Calculated properties

bare In₀.₅Ga₀.₅As (110) substrate, surface In atom (bonded to 3 As, and to Br of the adsorbate; 0.3 Å below the adsorbate-free surface's top heavy atom) beside reacted HBr (split into Br (on In) and H (on As)), coverage = 0.69/nm2 / r2SCAN ΔSCF on r2SCAN+rVV10 geometries (remark: its lab check passed, but had no case like this; the alloy is an ordered stand-in; other products may be lower) / In 3d5/2 BE shift from the substrate signal: -0.18 eV / initial-state term of ΔE_B(In 3d5/2) relative to the substrate line: -0.40 eV / relaxation contribution to the In 3d5/2 chemical shift with respect to the substrate peak: 0.22 eV
In₂O₃(111) (bixbyite, clean surface), surface In atom (bonded to 5 O, and to S of the adsorbate; 0.8 Å below the adsorbate-free surface's top heavy atom; one of 2 alike) beside reacted H2S (split into SH (on In) and H (on O)), coverage = 0.56/nm2 / HSE06 ΔSCF on r2SCAN+rVV10 geometries (remark: its lab check passed, but had no case like this; other products may be lower) / In 3d5/2 BE shift from the substrate signal: 0.10 eV